compound & system & theory & remark & result \\
\hline
amorphous gallium-zinc oxide (1:1 Ga:Zn) & O atom (bonded to 2 Ga and 1 Zn at 1.80 to 2.02 Å), quenched, defect-free, sample ID 6 & HSE06 on r2SCAN geometries & such values missed their lab check; a learned potential made the glass; the sign means little, as η is near 1 & quadrupole coupling C_Q of ¹⁷O 4.47 MHz \\
amorphous phase of InGaZnO$_4$ (3 K/ps quench) & O atom (bonded to 2 Ga and 2 Zn at 1.88 to 2.09 Å), quenched, defect-free, sample ID 6 & r2SCAN & such values missed their lab check; a learned potential made the glass & quadrupole coupling C_Q of ¹⁷O 1.76 MHz; field-gradient asymmetry η 0.78 \\
amorphous indium-zinc oxide (5:1 In:Zn) & O atom (bonded to 3 In; 3.87 Å from the defect) at interstitial H (charge -1; as H on metal; nearest metals In at 1.8 Å, In at 2.2 Å, In at 2.8 Å, In at 3.0 Å and In at 3.3 Å) & r2SCAN & such values missed their lab check; a learned potential made the glass; the structure isn't a minimum in HSE06; usually not the lowest form at this charge & quadrupole coupling C_Q of ¹⁷O 5.52 MHz; field-gradient asymmetry η 0.43 \\
Ga$_2$O$_3$ in the amorphous state & O atom (bonded to 3 Ga; to 4 Ga without the defect; 3.60 Å from the defect) at an O vacancy (charge 0; the missing O was bonded to 4 Ga; nearest metals Ga at 2.0 Å, Ga at 2.1 Å, Ga at 2.3 Å, Ga at 2.3 Å and Ga at 3.1 Å) & LAK on r2SCAN geometries & such values missed their lab check; a learned potential made the glass & quadrupole coupling C_Q of ¹⁷O 4.79 MHz \\
amorphous indium gallium zinc oxide with an atomic ratio of In:Ga:Zn = 1:4:1 & O atom (bonded to 1 In and 2 Ga; 2.36 Å from the defect) at an O vacancy (charge 0; the missing O was bonded to 2 Ga and 1 Zn; nearest metals Ga at 1.5 Å, Ga at 1.6 Å, Zn at 2.7 Å, Ga at 3.0 Å and Ga at 3.5 Å) & LAK on r2SCAN geometries & such values missed their lab check; a learned potential made the glass & quadrupole coupling C_Q of ¹⁷O 5.11 MHz \\
amorphous In-Ga-Zn oxide (In:Ga:Zn = 3:2:1) & O atom (bonded to 2 In and 2 Zn; 3.87 Å from the defect) at an O vacancy (charge +2; the missing O was bonded to 1 In, 1 Ga and 1 Zn; nearest metals In at 2.2 Å, Ga at 2.5 Å, Zn at 2.7 Å, Zn at 2.7 Å and In at 3.5 Å) & LAK on r2SCAN geometries & such values missed their lab check; a learned potential made the glass & quadrupole coupling C_Q of ¹⁷O -2.93 MHz \\
amorphous indium-gallium oxide (1:5 In:Ga) & O atom (bonded to 4 Ga; 3.89 Å from the defect) at interstitial H (charge -1; as H on metal; nearest metals Ga at 1.6 Å, Ga at 1.7 Å, Ga at 2.7 Å, Ga at 3.1 Å and Ga at 3.1 Å) & HSE06 on r2SCAN geometries & such values missed their lab check; a learned potential made the glass; usually not the lowest form at this charge; the sign means little, as η is near 1 & quadrupole coupling C_Q of ¹⁷O -3.34 MHz \\
amorphous indium gallium zinc oxide with an atomic ratio of In:Ga:Zn = 2:3:1 & O atom (bonded to 3 In and 1 Ga; 2.87 Å from the defect) at an O vacancy (charge +2; the missing O was bonded to 1 In and 2 Ga; nearest metals Ga at 2.4 Å, In at 2.5 Å, Ga at 3.4 Å, In at 3.4 Å and Ga at 3.4 Å) & LAK on r2SCAN geometries & such values missed their lab check; a learned potential made the glass; includes a lasting rearrangement of the glass & quadrupole coupling C_Q of ¹⁷O 3.27 MHz \\
amorphous indium-gallium oxide (1:2 In:Ga) & O atom (bonded to 1 In and 2 Ga at 1.84 to 2.11 Å) (the higher in coupling of 2 such), quenched, defect-free, sample ID 7 & HSE06 on r2SCAN geometries & such values missed their lab check; a learned potential made the glass & quadrupole coupling C_Q of ¹⁷O 4.25 MHz \\
amorphous indium gallium zinc oxide with an atomic ratio of In:Ga:Zn = 1:1:2 & O atom (bonded to 1 In, 1 Ga and 1 Zn; to 1 In, 2 Ga and 1 Zn without the defect; 3.09 Å from the defect) at an O vacancy (charge +2; the missing O was bonded to 1 In and 2 Ga; nearest metals Ga at 1.8 Å, In at 2.4 Å, Ga at 2.7 Å, Ga at 3.2 Å and In at 3.6 Å) & r2SCAN & such values missed their lab check; a learned potential made the glass & quadrupole coupling C_Q of ¹⁷O 4.14 MHz; field-gradient asymmetry η 0.24 \\
amorphous indium-gallium oxide (2:1 In:Ga) & O atom (bonded to 3 In and 1 Ga; 3.59 Å from the defect) at an O vacancy (charge +2; the missing O was bonded to 4 In; nearest metals In at 2.2 Å, In at 2.3 Å, In at 2.3 Å, In at 2.5 Å and In at 3.6 Å) & HSE06 on r2SCAN geometries & such values missed their lab check; a learned potential made the glass & quadrupole coupling C_Q of ¹⁷O 1.68 MHz \\
amorphous indium-gallium oxide (1:1 In:Ga) & O atom (bonded to 1 In and 2 Ga; 3.74 Å from the defect) at interstitial H (charge +1; as a hydroxyl; nearest metals Ga at 2.4 Å, Ga at 2.5 Å, In at 2.6 Å, In at 2.6 Å and In at 2.7 Å) & r2SCAN & such values missed their lab check; a learned potential made the glass & quadrupole coupling C_Q of ¹⁷O 5.52 MHz; field-gradient asymmetry η 0.44 \\
amorphous gallium-zinc oxide (5:1 Ga:Zn) & O atom (neighbours Ga at 1.81 Å (which has 4 O), Ga at 1.83 Å (4 O), Zn at 2.08 Å (5 O); 2.68 Å from the defect) at an O vacancy (charge 0; the missing O was bonded to 3 Ga; nearest metals Ga at 1.6 Å, Ga at 1.7 Å, Ga at 2.3 Å, Ga at 3.2 Å and Ga at 3.3 Å) & LAK on r2SCAN geometries & such values missed their lab check; a learned potential made the glass; includes a lasting rearrangement of the glass; the sign means little, as η is near 1 & quadrupole coupling C_Q of ¹⁷O 3.99 MHz; field-gradient asymmetry η 0.95 \\
amorphous indium gallium zinc oxide with an atomic ratio of In:Ga:Zn = 2:1:3 & O atom (bonded to 2 In and 2 Zn; 2.70 Å from the defect) at an O vacancy holding two H (charge 0; as two H on metals; the missing O was bonded to 4 In; nearest metals In at 2.2 Å, In at 2.3 Å, In at 2.4 Å, In at 2.8 Å and Zn at 3.0 Å) & HSE06 on r2SCAN geometries & such values missed their lab check; a learned potential made the glass; the sign means little, as η is near 1 & quadrupole coupling C_Q of ¹⁷O -3.50 MHz \\
amorphous indium-zinc oxide (1:2 In:Zn) & O atom (bonded to 1 In and 3 Zn; 2.51 Å from the defect) at interstitial H (charge -1; as H on metal; nearest metals Zn at 1.6 Å, Zn at 1.7 Å, In at 2.8 Å, Zn at 2.8 Å and Zn at 3.3 Å) & r2SCAN & such values missed their lab check; a learned potential made the glass; usually not the lowest form at this charge & quadrupole coupling C_Q of ¹⁷O -1.54 MHz; field-gradient asymmetry η 0.78 \\
amorphous indium gallium zinc oxide with an atomic ratio of In:Ga:Zn = 1:1:4 & O atom (bonded to 1 In and 3 Zn; 3.52 Å from the defect) at an O vacancy holding two H (charge +2; as one H on metal and a hydroxyl; the missing O was bonded to 2 In and 2 Zn; nearest metals In at 1.9 Å, Zn at 2.1 Å, Zn at 2.2 Å, Ga at 3.1 Å and In at 3.2 Å) & r2SCAN & such values missed their lab check; a learned potential made the glass & quadrupole coupling C_Q of ¹⁷O 2.50 MHz; field-gradient asymmetry η 0.28 \\
amorphous indium gallium zinc oxide with an atomic ratio of In:Ga:Zn = 1:3:6 & O atom (bonded to 2 Ga and 1 Zn; 3.02 Å from the defect) at an O vacancy (charge +2; the missing O was bonded to 4 Zn; nearest metals Zn at 2.4 Å, Zn at 2.8 Å, Zn at 3.0 Å, Zn at 3.1 Å and Ga at 3.6 Å) & r2SCAN & such values missed their lab check; a learned potential made the glass; includes a lasting rearrangement of the glass & quadrupole coupling C_Q of ¹⁷O 5.50 MHz; field-gradient asymmetry η 0.36 \\
amorphous indium-zinc oxide (1:1 In:Zn) & O atom (bonded to 3 In and 1 Zn; 3.39 Å from the defect) at interstitial H (charge -1; as a hydroxyl; nearest metals In at 2.5 Å, In at 2.7 Å, In at 2.8 Å, In at 2.8 Å and In at 3.1 Å) & HSE06 on r2SCAN geometries & such values missed their lab check; a learned potential made the glass; it may ionize in a larger cell; metals trap two of the electrons, and in HSE06 such forms are almost never as stable as charge +1 & quadrupole coupling C_Q of ¹⁷O -1.86 MHz \\
amorphous indium gallium zinc oxide with an atomic ratio of In:Ga:Zn = 1:2:1 & O atom (bonded to 2 In and 2 Ga; 3.10 Å from the defect) at interstitial H (charge +1; as a hydroxyl; nearest metals Ga at 2.3 Å, In at 2.6 Å, Ga at 2.8 Å, Ga at 2.8 Å and Ga at 2.9 Å) & HSE06 on r2SCAN geometries & such values missed their lab check; a learned potential made the glass; the sign means little, as η is near 1 & quadrupole coupling C_Q of ¹⁷O -3.57 MHz \\
amorphous In-Ga-Zn oxide (In:Ga:Zn = 3:1:1) & O atom (bonded to 3 In; 2.87 Å from the defect) at interstitial H (charge +1; as a hydroxyl; nearest metals In at 2.4 Å, Zn at 2.5 Å, Zn at 2.6 Å, In at 2.6 Å and In at 2.6 Å) & LAK on r2SCAN geometries & such values missed their lab check; a learned potential made the glass & quadrupole coupling C_Q of ¹⁷O 4.51 MHz \\
amorphous indium-zinc oxide (1:5 In:Zn) & O atom (bonded to 1 In and 3 Zn; 3.22 Å from the defect) at interstitial H (charge -1; as H on metal; nearest metals Zn at 1.6 Å, Zn at 1.6 Å, Zn at 2.6 Å, Zn at 2.7 Å and Zn at 2.9 Å) & HSE06 on r2SCAN geometries & such values missed their lab check; a learned potential made the glass; the structure isn't a minimum in HSE06; usually not the lowest form at this charge; includes a lasting rearrangement of the glass & quadrupole coupling C_Q of ¹⁷O -2.24 MHz \\
amorphous gallium-zinc oxide (2:1 Ga:Zn) & O atom (bonded to 3 Ga; 2.65 Å from the defect) at an O vacancy holding one H (charge +1; as H on metal; the missing O was bonded to 2 Ga and 1 Zn; nearest metals Zn at 1.9 Å, Ga at 2.0 Å, Ga at 2.5 Å, Ga at 3.1 Å and Ga at 3.2 Å) & r2SCAN & such values missed their lab check; a learned potential made the glass & quadrupole coupling C_Q of ¹⁷O 6.74 MHz; field-gradient asymmetry η 0.30 \\
amorphous gallium-zinc oxide (1:2 Ga:Zn) & O atom (bonded to 1 Ga and 2 Zn at 1.84 to 1.86 Å), quenched, defect-free, sample ID 5 & r2SCAN & such values missed their lab check; a learned potential made the glass & quadrupole coupling C_Q of ¹⁷O 5.50 MHz; field-gradient asymmetry η 0.06 \\
amorphous gallium-zinc oxide (1:5 Ga:Zn) & O atom (bonded to 2 Ga and 1 Zn; 2.87 Å from the defect) at an O vacancy (charge +2; the missing O was bonded to 1 Ga and 2 Zn; nearest metals Zn at 2.2 Å, Zn at 2.3 Å, Ga at 2.7 Å, Ga at 3.1 Å and Zn at 3.3 Å) & r2SCAN & such values missed their lab check; a learned potential made the glass; includes a lasting rearrangement of the glass & quadrupole coupling C_Q of ¹⁷O 4.79 MHz; field-gradient asymmetry η 0.61 \\